Calculated properties

ordered Sn0.4Ge0.6Se0.2Te0.8 (11-20) surface (R3m, #160), 8.7 Å thick / LDA / ionization potential: 5.00 eV
Ag2SiTe3 (010) surface (Cc, #9), 6.6 Å thick / HSE / ionization potential: 5.58 eV
Ra2TeH2 (101) surface (I4/mmm, #139), 12.7 Å thick / r²SCAN / ionization potential: 2.73 eV
scandium selenide ScSe2, Zr(Sc) center in a sheet, 1/12 substitution / SOGGA / ionization potential: 5.41 eV
lithium lead oxide Li2PbO3 (C2/c, #15), (010) facet, 4.6 Å thick / LDA / ionization potential: 5.20 eV
Sc2CF2 (P-3m1), sheet, 2 layers / r2SCAN+rVV10 / ionization potential: 5.16 eV
MgMoN2 (P63/mmc), (11-20) surface, 7.2 Å film / HSE / ionization potential: 3.88 eV
zirconium tin selenide ZrSnSe4, freestanding sheet / HSE12s / ionization potential: 6.73 eV
ordered CuTe0.5Se1.5 (010) surface (Cc, #9), 11.4 Å thick / r²SCAN / ionization potential: 4.81 eV
HfNH (F-43m), (110) surface, 5.2 Å film / TASK / ionization potential: 4.54 eV
ordered Hg0.5Zn0.5Se (110) surface (I-42d, #122), 6.3 Å thick / HSE / ionization potential: 6.06 eV
BaAgSbSe3 (P21/m), (110) surface, 11.3 Å film / optB86b-vdW / ionization potential: 4.45 eV
HfSn2S3Se3, Pb substituting for Sn (next to 4 S and 2 Se) in a sheet, 16.7% Pb / GGA-PBEsol / ionization potential: 5.99 eV
ordered Cs0.5K0.5ZnAs (11-20) surface (P-3m1, #164), 10.5 Å thick / GGA-PBEsol / ionization potential: 3.61 eV
AcFBrI (R3m), sheet, 1 layer / rVV10 (remark: doubtful) / ionization potential: 6.73 eV
cesium nickel iodide CsNiI3 (P6_3/mmc, #194), (10-10) facet, 6.8 Å thick / GGA-PBEsol (remark: not the ground state) / ionization potential: 4.25 eV
BaSiF6 (110) surface (Fm-3m, #225), 9.0 Å thick / HSE / ionization potential: 8.76 eV
CaCu2GeSe4 (100) surface (I-42m, #121), 15.2 Å thick / GGA-PBEsol / ionization potential: 4.86 eV
ZnPo (110) surface (F-43m, #216), 20.0 Å thick / mBEEF / ionization potential: 4.94 eV
tantalum tungsten rhenium sulfide TaWReS6 (Cm, #8), freestanding sheet, 2-layer / LDA (remark: doubtful) / ionization potential: 5.50 eV
ordered Rb0.5K2.5P (11-20) surface (P3m1, #156), 5.7 Å thick / r²SCAN / ionization potential: 1.79 eV
Ag2CdSiTe4 (100) surface (I-42m, #121), 12.5 Å thick / r²SCAN / ionization potential: 5.64 eV
HgGaTeI (P3m1), sheet, 2 layers / mBEEF (remark: doubtful) / ionization potential: 5.15 eV
Ba2Y2O5 (C2/m), (010) surface, 8.5 Å film / HSE12 / ionization potential: 4.53 eV
lead tin selenide PbSnSe2 (P4/nmm, #129), (100) facet, 8.5 Å thick / r²SCAN / ionization potential: 4.51 eV
Mg2CdZnO4 (I-42m), (100) surface, 7.1 Å film / r2SCAN+D3(BJ)-ATM / ionization potential: 6.23 eV
CuSnSbSe3 (001) surface (P2_1/m, #11), 8.7 Å thick / r²SCAN / ionization potential: 4.65 eV
Sr2CN2F2 (11-20) surface (P-3m1, #164), 4.0 Å thick / optB88-vdW / ionization potential: 4.77 eV
CsHS (101) surface (I4/m, #87), 18.0 Å thick / GGA-PBEsol / ionization potential: 4.39 eV
B-Ta2O5 (110) surface (C2/c, #15), 9.1 Å thick / WC / ionization potential: 6.60 eV
Cu2AlBS4 (100) surface (I-4, #82), 5.1 Å thick / r²SCAN (remark: doubtful: the cells may differ in a second way, such as a distortion that only some of them made, so their differences needn't come from the stated change) / ionization potential: 5.43 eV
indium vanadium oxide In2VO5 (Cmcm, #63), (001) facet, 10.3 Å thick / r2SCAN+D3(BJ)-ATM / ionization potential: 5.16 eV